DFT results

At the HSE06 ΔSCF level, an In atom (bonded to 3 O at 2.08 to 2.29 Å and 2 As at 2.64 to 2.76 Å; 0.3 Å into the In0.5Ga0.5As from the interface) in a stack of Al2O3 on cation-terminated In0.5Ga0.5As(001) (remark: atoms' shifts narrowly missed their lab check; one small model of the interface; the alloy is an ordered stand-in) shows an In 3d core-level shift with respect to the mean binding energy in the In₀.₅Ga₀.₅As interior of 0.02 eV.
At the harmonic transition-state theory on rev-vdW-DF2 level, the reaction TaH3(Cp)* → TaH3* + (Cp)* on N-terminated ε-TaN(10-11) (remark: this method missed its lab check on barriers; a much lower path may exist; DFT didn't follow the whole path) shows a base-10 logarithm of the forward reaction rate constant in s⁻¹ at 200 °C of -5.3, a base-10 logarithm of the forward reaction rate constant in s⁻¹ at 300 °C of -2.1, a base-10 logarithm of the forward reaction rate constant in s⁻¹ at 400 °C of 0.2 and a log10 of the reverse rate constant in s⁻¹ at 300 °C, per site at unit coverages of 4.4.
At the optB88-vdW//rev-vdW-DF2 level, H elimination from cyclo[CH₂CHCHCHCH₂CHCHCH]* to give cyclo[CH₂CHCHCHCHCHCHCH]* + H* on the Si-terminated (011) face of PtSi (b < a < c) (remark: not checked against measurements) shows an energy of reaction with all species adsorbed separately of 0.13 eV.
According to r2SCAN+rVV10, a free-standing (111) slab of polar orthorhombic (Pca21) HfO₂ with 4 cation layers (P along c, adsorption of 1 OH⁻ on the P+ surface and 1 H⁺ on the P− surface per 45 Å²) (remark: not checked against measurements) has a mean bond length ⟨d⟩ between OH and its 2 cation neighbours on the face with negative bound charge of 2.19 angstrom and an average net Bader charge of 2-fold cation-coordinated OH at the negative polar surface of -0.70 e.